{"compound": "Co3Ni", "space_group": "P63/mmc", "system": "-0.8% uniaxial strain along [1-100]", "method": "PBEsol+SOC", "net magnetic moment [μB/atom]": 1.36}